According to r²SCAN, O5SeTi (#15) has an effective hole mass 13° away from the [101] direction of 3.9 m₀, a m*h,b of 7.8 m₀ and an effective hole mass 20° away from the [10−1] direction of 34 m₀.